Computed values

Calculations on the (001) LiCdZn7GaSe2S8 surface in #4 with r²SCAN yield an ionization energy (IE) calculated with a semilocal XC functional of 5.96 eV and a χ (semilocal DFT) of 4.17 eV. Calculations on Sr2LuNbO6 double perovskite with r²SCAN yield an average volume per atom of 13.8 Å^3/atom. Calculations on Tl3InTiGeO10 in Pmn21 with HSE yield a calculated direct band gap of 2.16 eV, a calculated band gap with SOC of 2.06 eV, a calculated density of 8.56 g/cm^3 and an energy above the lowest-energy combination of other phases of 23 meV/atom. Calculations on Sn3VMo3SbO16 in #11 with r²SCAN yield an incompressibility of 20 GPa. With r²SCAN, we obtain for the (310) thiospinel CuNi2S4 surface a vacuum work function of 5.54 eV. With r²SCAN+rVV10, we obtain for the (114) BeCO3 surface in #91 an ionization energy (IE) calculated with a semilocal XC functional of 9.60 eV and a χ (semilocal DFT) of 2.77 eV. With r²SCAN, we obtain for Cu6As2Se in #129 a magnetic moment per atom of 0.00 μB per atom. With r²SCAN, we obtain for CsBa7Sc4Nb4O24 in #215 a ΔHf of -3.28 eV per atom. Calculations on Y5Os4Ge10 in #127 with r²SCAN yield an average volume per atom of 19.3 Å^3/atom. With r²SCAN, we obtain for the (10-10) surface of Nb3ReOs in R-3m a vacuum work function of 3.93 eV. Calculations on the (0001) CaMg2N2 surface in #164 with r²SCAN yield an ionization energy of 3.23 eV. With GGA-PBEsol, we obtain for the (10-12) LaNi2Ir3 surface in #191 (treated as non-magnetic) a γ_surf of 2.50 J/m².